Computed values

Compound; System; Theory; Remark; CBM depth below vacuum [eV]
GaInSe2; two-dimensional crystal; LDA; doubtful; 4.54
SSb2SeTe; two-dimensional crystal; HSE06@PBE; doubtful; 3.95
ThTe3; sheet; HSE06; -; 4.57
MoSe2; two-dimensional crystal, uniaxial Δa/a0 = +1% at fixed transverse dimensions, with a the shortest lattice vector; HSE03; -; 3.97
CdH2O2; two-dimensional crystal; PBEsol; -; 2.09
GeMnP2S6; two-dimensional crystal; PBEsol; -; 4.60
PtSnTe4; two-dimensional crystal; HSE03; -; 4.87
AlSb; two-dimensional crystal; LDA; -; 4.31
HgSbSe2S; sheet; r2SCAN; -; 4.93
GeS; sheet, +2.4% biaxial strain in its plane; WC; -; 3.52
O5S3W4; two-dimensional crystal; PBE0@PBE; doubtful; 3.12
In2SeS; sheet, +1% biaxial strain in its plane; LAK; doubtful; 4.47